Computed values

CeOsSi3 [I4mm] | r2SCAN | log moment slope with log volume: 2.96 | hydrostatic bulk modulus: 120 GPa
Co5Si [Cmmm, No. 65] | r2SCAN | log moment slope with log volume: 0.61 | hydrostatic bulk modulus: 212 GPa